Calculated properties

## Ag₂MgSc₃ (space group P4/mmm, No. 123)
PET-MAD-S 1.6 (machine-learned potential) results
VRH shear modulus G: 30.13 GPa
Young's modulus (Voigt–Reuss–Hill average): 78.04 GPa
single-crystal elastic constant C11: 88.27 GPa
single-crystal elastic constant C12: 56.23 GPa
single-crystal elastic constant C13: 51.22 GPa
single-crystal elastic constant C33: 79.49 GPa

## SiTi₃ (space group Pm3̄n, No. 223), with the lattice vectors of V₃Si
HISS results
lowest Γ-point phonon frequency excluding acoustic modes (imaginary reported as negative): 209.6 cm^-1

## Ge₂Sn₃ (space group Imm2, No. 44), P = 2 GPa
PET-OMat-S (machine-learned potential) results
lowest Γ-point phonon frequency excluding acoustic modes (imaginary reported as negative): 33.90 cm^-1

## F₈Pb₂Ti (space group C2/m, No. 12)
vdW-DF-cx results
remark: doubtful
directional harmonic mean hole mass ⟨1/m_h*⟩⁻¹: 1.267 mₑ